1. bare GaP(110), reaction GaCH3(g) → GaCH3* (adsorption of a growth species), simulation box cross-sectional area: 1.25 nm2: r²SCAN+rVV10 (remark: charges from the smooth valence density) Bader charge of the adsorbed Ga atom 0.69 e, Bader charge of the adsorbed C atom -0.37 e
2. zinc-blende GaAs in F-43m, O on As's site next to a vacancy of Ga, charge -1, spin 1/2, about Cs symmetry, nucleus: As with 4 Ga at 2.45 to 2.47 Å, 4.16 Å from the atom with the most spin, mean of 2 alike, the higher in isotropic coupling's size of 2 such: DD-PBE0 on HSE06 geometries (remark: the isotropic part lacks core polarization) isotropic ⁷⁵As hyperfine coupling a 7.92 MHz, axial ⁷⁵As hyperfine coupling b (A∥ = a + 2b) 10.4 MHz
3. a free-standing (-111) film of 8 cation layers cut from monoclinic (P21/c) HfO2, with 4 × (O replaced by 2 F) on each face per 44 Å² cell: LDA on r²SCAN+rVV10 geometries (remark: not checked against measurements) surface energy (mean of both faces, relative to the crystal and free HF and H2O at 0 K) -1.12 J/m2, energy relative to the bulk monoclinic (P21/c) phase and free HF and H2O at 0 K -190.2 meV per cation, energy change from the bare film (per O replaced by 2 F, taking up HF and giving off H2O, negative if favorable) -1.708 eV, magnitude of the difference between its faces' vacuum levels 0.00 eV
4. N on O's site in amorphous In-Ga-Zn oxide (In:Ga:Zn = 1:4:1), at an O site originally bonded to Ga at 1.82 Å, Zn at 1.96 Å, In at 2.08 Å: r2SCAN (remark: a learned potential made the glass; not checked against measurements, and a related check on crystals missed; a single hole may be bound too weakly; one site in one model) transition level below conduction band (+1/0) 1.48 eV, transition level below conduction band (0/-1) 0.26 eV, transition level above valence band (+1/0) 0.09 eV, transition level above valence band (0/-1) 1.31 eV
5. ordered Hf0.5Zr0.5O2 in P-1, #2, hydrogen substituting for oxygen (HO), chemically ordered alloy, 2i lattice site, neighbour shell of 1 Hf, 2 Zr and 1 O with mean radius 2.20 Å: DD-RSH-CAM (remark: the carriers may be the host's own; a charge may not be stable; a further charge may be stable; this method missed its lab check) lowest stable charge -1 e
6. gaseous [BCl3]2: PBE0-D3(BJ) dipole moment 0.05 D, HOMO energy -9.11 eV, calculated HOMO-LUMO gap 7.23 eV, zero-point energy 41.6 kJ/mol, standard entropy at 298 K 455 J/(mol K), harmonic wavenumber of the strongest infrared band 984 cm-1
7. amorphous SiO2 with a methylated surface, used as a model of SiOCH, having 2.8 Si-CH3 and 1.4 OH per square nanometer, H2 adsorbed on a full inhibitor layer of methanesulfonic acid (bound by MeSO3H + OH* → CH3SO3* + H2O; 0.7 per nm²), 1.45 nm² periodic slab, gas held at 10 Pa: transition-state theory on HSE06-D3(BJ)//r²SCAN+rVV10 (remark: r2SCAN+rVV10 missed its lab check on layers' densities and losses; one patch of a glass that a learned potential made; the slab may have a lower form) log10 of the equilibrium fractional coverage by the intact molecule, ignoring reactions (250 °C) -6.6
8. aqueous cleavage of the Si-O bond of Si(SiH3)3-OH (a cluster model of silicon) by HF2⁻, associative attack at 1 molar etchant, with 3 more water molecules included explicitly: PBE0-D3(BJ)/SMD//B3LYP-D4 (remark: this method missed its lab check) Gibbs energy of the reactant complex relative to the separated reactants (25 °C) 18.5 kJ/mol, Gibbs energy of the first transition state relative to the separated reactants (Si-F forms and 2 H transfers, 25 °C) 59.2 kJ/mol, Gibbs energy of the intermediate relative to the separated reactants (adduct, 25 °C) 49.7 kJ/mol, Gibbs energy of the product complex relative to the separated reactants (25 °C) 14.2 kJ/mol
9. gaseous Zr(MeCp)2, name: bis(methylcyclopentadienyl)zirconium: r²SCAN-D4//ωB97X-D3(BJ) (remark: the singlet is spin-contaminated, so the true gap is probably about twice this) electronic energy of the singlet relative to the triplet 0.14 eV
10. clean AlN (10-10), reaction Al(CH3)3(g) → Al(CH3)2* + CH3* (dissociative adsorption; Al(CH3)2 goes to the N atom and CH3 to the Al atom) at two bonded surface atoms (bare Al and bare N), slab model with a 1.23 nm² lateral cell: rev-vdW-DF2//r²SCAN+rVV10 (remark: r2SCAN+rVV10 missed its lab check on barriers) activation barrier (from the adsorbed state) 0.05 eV, transition-state energy (relative to the separated reactants) -2.66 eV, reverse barrier 0.15 eV
11. amorphous In-Ga-Zn oxide (In:Ga:Zn = 2:1:1), Zn atom (bonded to 4 O; 3.39 Å from the defect) at an O vacancy holding one H (charge +1; as H on metal; the missing O was bonded to 3 In and 1 Zn; nearest metals In at 1.9 Å, In at 2.5 Å, Zn at 2.6 Å, In at 2.7 Å and In at 3.3 Å): r2SCAN (remark: not checked against measurements; a learned potential made the glass; includes a lasting rearrangement of the glass; without the cell's charged background, about 0.2 eV higher per unit of positive charge; with the core hole its sign may differ) initial-state Zn 1s binding-energy shift (relative to its element's mean in the defect-free film) -0.22 eV, initial-state Zn 1s binding-energy shift (relative to the same atom without the defect) 0.16 eV
12. PtHg4 in Im-3m, #229, after r2SCAN structural relaxation: r2SCAN product ρλ of resistivity and mean free path (constant mean free path) 33.1 ×10⁻¹⁶ Ω m²